{"formula": "Mo(110), with half a layer of O in threefold hollows (2×1)", "case": "surface Mo atom (bonded to O and 10 Mo, and to N of the adsorbate; 1.1 Å below the adsorbate-free surface's top heavy atom; one of 2 alike) beside intact adsorbed N2H4, coverage 0.89 per nm²", "xc": "PBEsol ΔSCF on r2SCAN+rVV10 geometries", "core-level Mo 3d5/2 binding energy (from the Fermi level, calibrated to one measured line) [eV]": 228.00, "core-level Mo 3d5/2 binding-energy shift (relative to the substrate's own line) [eV]": 0.10}